DFT results

SrY2Te4 in P2/m, monoclinic; HSE06 hybrid DFT; calculated band gap 1.37 eV
TaPSe in Immm, orthorhombic; HSE06 hybrid DFT; heat of formation -0.79 eV atom⁻¹
ZrSn2S6 in R-3, rhombohedral; GW (G₀W₀@r2SCAN); calculated band gap 1.58 eV
MnCo2Ge in Fm-3m, cubic; MACE-MPA-0 (machine-learned potential); atomic volume 11.8 Å³ per atom